First-principles data

Formula & Symmetry & Functional & Largest sphere-integrated spin magnetic moment [Bohr magnetons] & E(best non-AM order) − E(best AM order) [meV per magnetic atom] \\
\hline
VMnLiO$_{4}$ & Cmcm & r2SCAN+U & 4.19 & -2.7 \\